First-principles data

When the etch step F2(g) → F (near the surface, with no covalent bond to it) + F (on the site's own Si), with none of the surface's bonds parted, where F isn't free, but shares its unpaired electron with O, 2.1 Å away (the first reaction of F2 near the Si-O back bond of (*O)3SiF) on SiO2(101) (α-cristobalite) with a surface hydroxyl density of 4.9 nm⁻² in the form of single silanols (A = 1.63 nm² per surface cell) is calculated with r²SCAN+rVV10, the Bader atomic charge of the reacting silicon atom in the transition-state structure is 3.38 e and the Bader atomic charge of the reacting oxygen atom in the transition-state structure is -1.61 e.

We ran rev-vdW-DF2 on Ta(NMe2)5 adsorbed on TiN(111), with a full layer of O in the places of the next N (adsorbed without dissociation, 0.68/nm²) (remark: not checked against measurements; partly dissociated, with a bond stretched by over 18%; an idealized termination; a bond of the surface opens) and found that its adsorption energy, negative when adsorption is favourable is -1.63 eV.

We ran r²SCAN+rVV10 on a (110) superlattice of perovskite SrTiO3 and BaZrO3 (1 and 1 cation planes in turn, stress-free, space group Fmm2) (remark: not checked against measurements) and found that its average Ti bond length is 1.930 Å, its min. Ti bond length is 1.805 Å, its effective number of neighbours coordinating titanium is 5.1, its largest titanium shift from the ideal position is 0.22 Å and its largest oxygen shift from the ideal position is 0.22 Å.

We ran harmonic transition-state theory on r²SCAN+rVV10//rev-vdW-DF2 on the reaction MoH2Cp2* + O* → MoH2(cyclo[CCHCHCHCH])(Cp)* + OH* on Mo(110) precovered with 11.4 O per nm² (lateral cell area: 1.75 nm²) (remark: the same calculation in rev-vdW-DF2 missed its lab check on clean surfaces' barriers; the layer rearranges into a lower form than its reference; the layer has a lower arrangement that the search missed; the layer rearranges into a higher form than its reference, and a lower one may exist; may be too fast, as any rise to the separated fragments isn't counted) and found that its log10 of the forward rate constant in site⁻¹ s⁻¹ at 200 °C and unit coverages is -0.5, its log10 of the forward rate constant in site⁻¹ s⁻¹ at 300 °C and unit coverages is 2.1 and its log10 of the forward rate constant in site⁻¹ s⁻¹ at 400 °C and unit coverages is 3.9.